DFT (r2SCAN) run on Mo3GeSi5 in Fmm2, neutral Mo vacancy (next to 1 Ge and 9 Si), 27-atom cell finished: average outward displacement of the defect's nearest neighbors = -0.020 Å, maximum change in position of a host atom = 0.106 Å
Stillinger-Weber (force field) run on Zn4S2SeTe in Cm, (010) surface, 10.1 Å film finished: surface energy σ = 0.93 J m⁻²
EAM (force field) run on Co-Ni-Cu compound Co2NiCu2 in Immm, no. 71, (001) facet, film thickness 6.2 Å finished: surface energy σ = 2.28 J m⁻²
RPBE run on NbS2 in I41/amd, (001) surface, 9.5 Å film (remark: doubtful) finished: near-Fermi-level density of states (DOS, window half-width ≈ 0.2 eV) = 0.357 states/eV per atom
DFT-PBEsol run on In-Ga compound InGa in Pm-3m, no. 221, (110) facet, film thickness 15.0 Å (remark: doubtful) finished: near-Fermi-level density of states (DOS, window half-width ≈ 0.2 eV) = 0.393 states/eV per atom
PET-OMat-S (machine-learned potential) run on Co2PtNiAl4 in P4/mmm finished: formation energy = -0.69 eV atom⁻¹
SevenNet-l3i5 (machine-learned potential) run on antiperovskite SnSc3C, neutral Sn vacancy, 35-atom supercell, referenced to the pure elements finished: ΔE_f = 2.57 eV
r²SCAN+D3(BJ)-ATM run on SrCaZn4P4 in C2/m finished: mean atomic volume = 19.5 Å³/atom